Simulation summary

Q: What does r2SCAN give for Ba2LaTaO6 (space group I4/m, #87)?
A: The electronic dielectric permittivity εel (r2SCAN meta-GGA) is 4.31.

Task: estimate the HSE06+D3 result for ScSiTe3 (space group R-3, #148).
Answer: ΔEf -0.8 eV atom⁻¹

Q: What does PBE give for Y2Te3 (space group P-3m1, #164)?
A: The calculated minimum vertical gap between the valence and conduction bands is 1.85 eV.

Task: estimate the r²SCAN with independent particles and HSE06's gap, at long wavelengths result for YNbO4 (space group P2/c, #13) (gap: HSE06, wavelength: 589, thickness: 500).
Answer: n(0) (IPA) 2.10 and static birefringence Δn (IPA) 0.125

Task: estimate the r2SCAN result for Rb2PdI5 (space group P4/mmm, #123).
Answer: cell volume per atom 44 Å^3/atom

Task: estimate the HSE06 result for Pd3S4Cl2 (space group C2/m).
Answer: electronic band gap at the HSE06 level 1.30 eV

Task: estimate the PBE result for NaNiFeF6 (space group R3, #146).
Answer: ΔEf -2.2 eV atom⁻¹

Q: What does HSE06+D3 give for V(OH)2 (space group P-3m1, #164)?
A: The ΔEf is -1.6 eV atom⁻¹.

Task: estimate the r²SCAN+U result for Cd2MnO3 (space group P31m, #157).
Answer: cell volume per atom 15 Å^3/atom

Q: What does PBE give for CoCrS2 (space group R-3m)?
A: The maximum local moment m_max is 3.05 μB, the volume magnetization μ0M is 0.00 T, the abs(P(EF)) is 0.0 % and the magnetic energy difference ΔE = E_other − EFM (lowest-energy other order) is -21 meV per magnetic atom.

Task: estimate the r²SCANh result for KTaS3 (space group Cc, #9).
Answer: net spin moment 0.0 Bohr magnetons per atom

Q: What does r2SCAN give for Gd2LuPd2 (space group R-3, #148)?
A: The cell volume per atom is 24 Å^3/atom.

Task: estimate the r2SCAN result for PmAg5Zn (space group I-4m2, #119) (remark: 4f moments left out).
Answer: net spin moment 0.0 Bohr magnetons per atom

Q: What does r2SCAN give for LiU6Be2 (space group P6/mmm)?
A: The ΔEf is 0.1 eV atom⁻¹.

Task: estimate the BEEF-vdW result for NaNi2As2 (space group I4/mmm, #139).
Answer: ΔEf -0.3 eV atom⁻¹

Task: estimate the rev-vdW-DF2 result for LiSnN (space group P63mc).
Answer: cell volume per atom 15 Å^3/atom